Computed values

With DFT-r2SCAN, we obtain for an In atom (with a share of the trapped electrons; neighbours O at 2.15 and 2.28 Å; nearest metal In at 3.42 Å; 3.87 Å from the defect) at an O vacancy holding one H (charge -1; as H on metal; the missing O was bonded to 1 Ga and 2 Zn; nearest metals Ga at 1.8 Å, Zn at 2.3 Å, Zn at 2.7 Å, In at 3.1 Å and Ga at 3.8 Å) in amorphous InGaZnO4 of low density (4.75 g/cm³) (remark: not checked against measurements; a learned potential made the glass; metals trap two of the electrons, and in HSE06 such forms are almost never as stable as charge +1; without the cell's charged background, about 0.2 eV higher per unit of positive charge; with the core hole its sign may differ) an initial-state chemical shift of the In 1s binding energy from its mean in the defect-free film of -0.15 eV and a change in the atom's initial-state In 1s binding energy on introducing the defect of -0.56 eV.